Computed values

crystal; symmetry; system; method; remark; result
rhombohedral Ga3Al2As2Sb3; R3m; -; PET-MAD-S 1.6 (machine-learned potential); without LO-TO splitting; highest phonon wavenumber at q = 0 (without LO–TO splitting) 362 1/cm
SiGe3; P3m1; Sb substituting for Ge (site 3 of 9), 1 in 36; GFN1-xTB (tight binding); -; calculated E_LUMO − E_HOMO 0.000 eV
rhombohedral CdHgSSe; R3m; zinc replacing cadmium, 1 in 7; AM05; doubtful: it includes the strain energy of another functional's geometry; substitution energy E_sub -0.10 eV
rhombohedral MgZn2S3; R3m; (11-20) facet, 3.8 Å film; HSEsol; -; calculated band-gap energy 4.36 eV
trigonal FeCo2Si6; P-3m1; -; PBEsol; -; near-Fermi-level density of states (DOS, window half-width ≈ 0.2 eV) 0.520 states/eV per atom
orthorhombic Ni12Al2BiSb; Fmm2; -; PBEsol; -; formation energy -0.21 eV per atom
Ga2SeS; -; nanosheet; PBE+D4; -; CBM depth below vacuum 3.70 eV
tetragonal RuPdZnPb; P4mm; neutral lead-on-ruthenium antisite, 32-atom cell; PBEsol; -; near-Fermi-level density of states (DOS, window half-width ≈ 0.4 eV) 0.518 states/eV per atom
hexagonal W2SSe3; P-6m2; neutral vacant selenium site (site 1 of 3), 36-atom cell; r2SCAN+D3(BJ); -; "calculated largest eigenvalue gap in the neighborhood of the Fermi level 0.588 eV; calculated E_LUMO − E_HOMO 0.588 eV"
rhombohedral YTaC2; R-3m; (11-20) facet, 8.1 Å film; r2SCAN; -; workfunction 3.36 eV
monoclinic In6Te7Se; Pm; middle pair; LDA; doubtful: it includes the strain energy of another functional's geometry; defect pairing energy (negative when pairing is favourable) 0.017 eV
trigonal GeSi2; P3m1; (11-20) facet, 3.9 Å film, hydrogen-capped; PET-MAD-S 1.6 (machine-learned potential); -; surface formation energy with respect to the bulk and H2 molecules 0.282 J/m^2
orthorhombic Na2S; Pnma; neutral vacant sodium site (3-fold site), 24-atom cell; PBEsol; -; "total magnetization of the cell 0.926 μ_B; maximum local spin moment 0.094 μ_B"
cubic NiTi2; Fm-3m; neutral titanium-on-nickel antisite, 24-atom cell; PBE; -; near-Fermi-level density of states (DOS, window half-width ≈ 0.4 eV) 1.610 states/eV per atom
orthorhombic PbHfO3; Pbam; neutral vacant hafnium site, 40-atom cell, from the pure elements; r2SCAN; doubtful: it includes the strain energy of another functional's geometry; ΔE_f 14.51 eV
tetragonal Ba2CuO2Te; P4/mmm; -; PBE; -; "unit-cell parameter a 4.149 Å; c 8.005 Å"
Fe3CoNi2Sn6; Cmmm; -; LDA; -; magnetization M 0.45 μB per atom
rutile HfO2; P42/mnm; (001) surface, 4.8 Å film; r2SCAN; -; surface energy 2.52 J/m^2
monoclinic FeNi2; P2/m; (001) facet, 18.1 Å film; PBEsol; -; surface energy 2.49 J/m^2
rhombohedral CsKGe2I6; R3m; -; PET-MAD-S 1.6 (machine-learned potential); -; highest phonon frequency at q = 0 for the cell used in the calculation 167.7 1/cm
monoclinic PtP2SnSe6; C2; nanosheet, 1 layer; rev-vdW-DF2; -; formation energy -0.08 eV per atom
hexagonal AlIn2GaO6; P-6m2; neutral aluminum-on-gallium antisite, 40-atom cell, from the pure elements; r2SCAN; doubtful: it includes the strain energy of another functional's geometry; ΔE_f -2.77 eV
MgIn; Amm2; -; r2SCAN; -; calculated band-gap energy 0.00 eV
Fe3Co2Ni; P4/mmm; -; MEAM (force field); -; V/N 11.6 Å^3/atom